Formula & Symmetry & Method & Result \\
\hline
MnPd2Au & P4/mmm & r2SCAN + spin-orbit coupling & magnetocrystalline anisotropy energy per unit volume 0.19 MJ/m³; MCA energy 0.073 meV per magnetic atom; anisotropy field B$_a$ 0.55 T; hardness parameter κ 0.57; theoretical (BH)_max 145 kJ/m³ \\
Ni4Rh3 & I4/mmm & r2SCAN + spin-orbit coupling & magnetocrystalline anisotropy energy per unit volume 1.86 MJ/m³; MCA energy 0.14 meV per magnetic atom; anisotropy field B$_a$ 5.6 T; hardness parameter κ 1.84; theoretical (BH)_max 137 kJ/m³ \\
Y2Ru3Al & P63/mmc & r2SCAN + spin-orbit coupling & magnetocrystalline anisotropy energy per unit volume 1.25 MJ/m³; MCA energy 0.28 meV per magnetic atom; anisotropy field B$_a$ 14 T; hardness parameter κ 5.47; theoretical (BH)_max 10 kJ/m³ \\
SrFe$_3$Si$_2$ & #194 & r2SCAN + spin-orbit coupling & magnetocrystalline anisotropy energy per unit volume 0.20 MJ/m³; MCA energy 0.043 meV per magnetic atom; anisotropy field B$_a$ 0.73 T; hardness parameter κ 0.72; theoretical (BH)_max 100 kJ/m³ \\
ScMn$_4$Al$_8$ & #139 & r2SCAN + spin-orbit coupling & magnetocrystalline anisotropy energy per unit volume -0.095 MJ/m³; MCA energy -0.029 meV per magnetic atom \\
Ti$_2$MnNiPt$_2$Ga$_2$ & #115 & r2SCAN + spin-orbit coupling & magnetocrystalline anisotropy energy per unit volume 0.52 MJ/m³; MCA energy 0.37 meV per magnetic atom \\
CuMnS$_2$ & #115 & r2SCAN + spin-orbit coupling & magnetocrystalline anisotropy energy per unit volume -0.063 MJ/m³; MCA energy -0.030 meV per magnetic atom \\
MnFe$_2$Rh & #119 & r2SCAN + spin-orbit coupling & magnetocrystalline anisotropy energy per unit volume -0.22 MJ/m³; MCA energy -0.024 meV per magnetic atom \\
NbNi$_{14}$Zn & #123 & r2SCAN + spin-orbit coupling & magnetocrystalline anisotropy energy per unit volume 0.43 MJ/m³; MCA energy 0.040 meV per magnetic atom; anisotropy field B$_a$ 2.3 T; hardness parameter κ 1.59; theoretical (BH)_max 43 kJ/m³ \\
HfMn2Ge2 & I4/mmm & r2SCAN + spin-orbit coupling & magnetocrystalline anisotropy energy per unit volume 0.77 MJ/m³; MCA energy 0.18 meV per magnetic atom; anisotropy field B$_a$ 2.6 T; hardness parameter κ 1.31; theoretical (BH)_max 112 kJ/m³ \\
CoNi15 & P4/mmm & r2SCAN + spin-orbit coupling & magnetocrystalline anisotropy energy per unit volume -0.026 MJ/m³; MCA energy -0.0017 meV per magnetic atom \\
Cm$_2$PoS$_2$ & #164 & r2SCAN + spin-orbit coupling & magnetocrystalline anisotropy energy per unit volume 0.65 MJ/m³; MCA energy 0.29 meV per magnetic atom \\